In₈P₅As₃ (space group Pm)
functional: SevenNet-l3i5 (machine-learned potential)
Hill shear modulus: 28.38 GPa
E_Hill: 72.30 GPa

Sc₂GaN₃ (space group P-6m2)
functional: DFT-PBEsol
Debye characteristic temperature from elastic data: 575.7 K

Ga2SeS, sheet
functional: RPBE
remark: without LO-TO splitting
ω_max(Γ): 315 cm^-1

Sc₂AlBiO₆ (space group R3)
functional: DFT-PBEsol
V/N: 11.5 Å³/atom

BaFe₆Ni₃As₅ (space group P6₃/mmc)
functional: DFT-PBE
largest local spin magnetic moment μ_spin: 2.050 Bohr magnetons

CsRbIn₂BrCl₅ (space group Imm2)
functional: DFT (LDA)
calculated Eg^dir: 1.659 eV

BiScSTe₂ (space group R3m)
functional: PBE+D3(BJ)
remark: without LO-TO splitting
ω_max(Γ): 244 cm^-1

Sr₂TiMnO₆ (space group P4/mmm), on the lattice of Ca2TiMnO6
functional: AM05
largest local spin magnetic moment μ_spin: 2.426 Bohr magnetons